Computed values

Ca₅Mg₄Y in Pmmm, #47 by r2SCAN -> EFG tensor eigenvalue V_zz for Y 3.11 ×10²¹ V/m², EFG asymmetry parameter η at the Y site 0.24
MgPtSe₂ in Immm, #71 by r²SCAN+rVV10 -> incompressibility 36 GPa
F₈Na₂TlY in Pmmm, #47 by r²SCAN shifted to the HSE06 gap -> direct optical absorption onset E_onset at 1 μm⁻¹ 5.53 eV, calculated excess of the optical onset over the energy gap 0.54 eV, direct optical absorption onset E_onset at 10 μm⁻¹ 5.71 eV, α_dir(589 nm) 0.00 per μm, photovoltaic efficiency limit of a 0.5 μm film from direct optical transitions 0.0 %
Cr₂O₁₃Ti₅ in P-1, #2 by r²SCAN+U shifted to the HSE06 gap -> 589 nm refractive index along an indicatrix axis inclined at 20° to b 2.40, refractive index (589 nm, 42° from c) 2.48, refractive index (589 nm, 48° from c) 2.56
AuIn₂Pt₂ in Immm, #71 by r2SCAN -> spectral position of the reflectivity minimum 580 nm, reflectance at the dip 46 %
CdZn3Se4 in Amm2 by r²SCAN+rVV10 shifted to the HSE06 gap -> calculated excess of the optical onset over the energy gap 0.09 eV, direct optical absorption onset E_onset at 10 μm⁻¹ 3.50 eV, α_dir(589 nm) 0.85 per μm, photovoltaic efficiency limit of a 0.5 μm film from direct optical transitions 19.5 %
F₇KTi₂ in P2/m, #10 by r²SCAN+U -> magnetization M 0.00 μB per atom
NpSb₂ (neptunium diantimonide) in Cmce, #64 by r²SCAN+rVV10 -> maximum integrated spin magnetization within an atomic sphere 3.75 Bohr magnetons, average spin splitting in the highest 1 eV of occupied states 0.013 eV, average spin splitting in the lowest 1 eV of unoccupied states 0.019 eV, maximal spin polarization P of the charge current 7 %, stabilization energy of the best altermagnetic state over the best competing magnetic state 2.5 meV per magnetic atom; vs experimental value: ordered moment = 1.9 μB (LaSb2 type, for Np)
CrCo2Zn2 in I4/mmm by r2SCAN -> NN Cr–Co separation 2.43 Å, NN Co–Zn separation 2.49 Å
GaMgScY in F-43m, #216 by r2SCAN -> g(E_F) 0.62 per eV per atom
TiNb₂O₇ (titanium niobate) in P1, #1 by r2SCAN -> elastic modulus c11 306 GPa, elastic modulus c12 122 GPa, elastic modulus c13 99.3 GPa, elastic modulus c22 285 GPa, elastic modulus c23 79.1 GPa, elastic modulus c33 319 GPa
InLa₈Zn₂ in C2/m, #12 by r2SCAN -> partial DOS of La 5d states at E_F per eV and La atom 1.05, partial DOS of La 4f states at E_F per eV and La atom 0.11, partial DOS of Zn 3d states at E_F per eV and Zn atom 0.017, partial DOS of In 5s states at E_F per eV and In atom 0.031, partial DOS of In 5p states at E_F per eV and In atom 0.40
Sr2SiTe2S2 in P21/m by r²SCAN+rVV10 -> m_e* along c 0.18 m_e, electron effective mass perpendicular to the bc plane 0.92 m_e, b-axis electron effective mass 1.0 m_e
Nb2TeS3 in Pm by r²SCAN+rVV10 -> mean atomic volume 21.9 A^3/atom
Ni₃S₂ (trinickel disulphide) in Cmcm, #63 by r2SCAN -> average Bader volume of Ni 9.9 Å3, average Bader volume of S 15.6 Å3
MnRh3 in Pm-3m by r2SCAN -> maximum integrated spin magnetization within an atomic sphere 3.72 Bohr magnetons